Calculated properties

[r2SCAN] Ti4O5 [I4/m], (001) surface, 4.1 Å film: density of electronic states g(E) within roughly 0.2 eV on either side of the Fermi level = 0.426 states/eV per atom
[rVV10] rhombohedral Se4Sn3 [R-3m], two-dimensional crystal, N = 2 layers (remark: doubtful): density of electronic states g(E) within roughly 0.2 eV on either side of the Fermi level = 0.614 states/eV per atom
[MS-PBEl] Hf2WSi2 [P4/mbm], (100) surface, 9.9 Å film: density of electronic states g(E) within roughly 0.2 eV on either side of the Fermi level = 0.686 states/eV per atom
[r²SCAN+SOC] MgY3Ir2RhZn2 [Amm2], (010) surface, 18.5 Å film: density of electronic states g(E) within roughly 0.2 eV on either side of the Fermi level = 0.433 states/eV per atom
[HSEsol] tetragonal BaCaZn (1 1 0) surface [P4/nmm], film thickness 10.9 Å: density of electronic states g(E) within roughly 0.2 eV on either side of the Fermi level = 0.856 states/eV per atom
[r2SCAN] orthorhombic AlAu3Ga2 (0 0 1) surface [Pmmn], film thickness 10.5 Å: density of electronic states g(E) within roughly 0.2 eV on either side of the Fermi level = 0.253 states/eV per atom
[PBEsol] PuTe [Fm-3m], (110) surface, 6.5 Å film: density of electronic states g(E) within roughly 0.2 eV on either side of the Fermi level = 4.501 states/eV per atom, spin polarization near EF = 98.69 %, maximum spin magnetic moment on a single atom = 5.391 μB
[PBEsol] orthorhombic Co6Ga5Hf (0 1 0) surface [Cmmm], film thickness 12.2 Å (remark: doubtful): density of electronic states g(E) within roughly 0.2 eV on either side of the Fermi level = 0.617 states/eV per atom